Task: estimate the r2SCAN+rVV10 result for a Si dangling bond (backed by two Si and one O) near the interface of HfO2 on Si(001) (0.6 Å into the Si from interface 2, the lower (001) face of Si against HfO2, total charge 0, reaction: Si• + HF → Si-F + H) (remark: one path at one site in one model; not checked against measurements).
Answer: reaction energy from separated reactants to separated products -0.40 eV

Task: estimate the LC-ωPBE result for Ge DB with Ge_2O backbonding near the GeO$_2$/Ge(001) interface (0.9 Å into the Ge from interface 1, total charge 0, reaction: Ge• + H2 → Ge-H + H) (remark: one path at one site in one model; not checked against measurements).
Answer: reaction energy from separated reactants to separated products 1.35 eV